Calculated properties

compound	space group	functional	result
MnSnO(PO4)	P-1	hybrid DFT (HSE06)	calculated least direct gap 2.43 eV; calculated band gap with spin-orbit coupling 2.33 eV
Tl₂HgNpI₆	R3	r2SCAN+rVV10	site moments (Np) 3.17 μB
RbTl(SO₄)₂	R32	DFT (r2SCAN)	mean electron mass 1.90 m_e
Ni9GaAl2	P4/mmm	DFT (r2SCAN)	log moment slope with log volume 0.95; hydrostatic bulk modulus 203 GPa